Calculated properties

| formula | space group | method | result |
|---|---|---|---|
| bazirite (barium zirconium trisilicate) | - | r²SCAN + spin-orbit coupling | valence spin splitting 4 meV; conduction spin splitting 0.00 meV |
| Zn2P2Se6 | C2/m | r²SCAN + spin-orbit coupling | valence spin splitting 0.00 meV; valence spin splitting coefficient α 0.00 eV Å; conduction spin splitting 0.00 meV; conduction spin splitting coefficient α 0.00 eV Å |
| Cs2MgSn | Cmcm | r²SCAN + spin-orbit coupling | valence spin splitting 0.00 meV; valence spin splitting coefficient α 0.00 eV Å; conduction spin splitting 0.00 meV; conduction spin splitting coefficient α 0.00 eV Å |
| C6H8O4Zn | P-1 | r²SCAN + spin-orbit coupling | valence spin splitting 0.00 meV; valence spin splitting coefficient α 0.00 eV Å; conduction spin splitting 0.00 meV; conduction spin splitting coefficient α 0.00 eV Å |
| C13H16F3NO | P-1 | r²SCAN + spin-orbit coupling | valence spin splitting 0.00 meV; valence spin splitting coefficient α 0.00 eV Å; conduction spin splitting 0.00 meV; conduction spin splitting coefficient α 0.00 eV Å |
| Ag2PbSiS4 | I222 | r²SCAN + spin-orbit coupling | valence spin splitting 0.00 meV; valence spin splitting coefficient α 0.08 eV Å; conduction spin splitting 440 meV |
| C13H18N6O | P-1 | r²SCAN + spin-orbit coupling | valence spin splitting 0.00 meV; valence spin splitting coefficient α 0.00 eV Å; conduction spin splitting 0.00 meV; conduction spin splitting coefficient α 0.00 eV Å |
| CaYCuS3 | Pnma | r²SCAN + spin-orbit coupling | valence spin splitting 0.00 meV; valence spin splitting coefficient α 0.00 eV Å; conduction spin splitting 0.00 meV; conduction spin splitting coefficient α 0.00 eV Å |
| LaSCl (lanthanum sulfochloride) | P21/c | r²SCAN + spin-orbit coupling | valence spin splitting 0.00 meV; valence spin splitting coefficient α 0.00 eV Å; conduction spin splitting 0.00 meV; conduction spin splitting coefficient α 0.00 eV Å |
| chalcopyrite BeSiN2 | I-42d | r²SCAN + spin-orbit coupling | valence spin splitting 0.00 meV; conduction spin splitting 0.00 meV |
| CsRb2Sb2Cl9 | P-3m1 | r²SCAN + spin-orbit coupling | valence spin splitting 0.00 meV; valence spin splitting coefficient α 0.00 eV Å; conduction spin splitting 0.00 meV; conduction spin splitting coefficient α 0.00 eV Å |
| Na4OBr2 | I4/mmm | r²SCAN + spin-orbit coupling | valence spin splitting 0.00 meV; valence spin splitting coefficient α 0.00 eV Å; conduction spin splitting 0.00 meV; conduction spin splitting coefficient α 0.00 eV Å |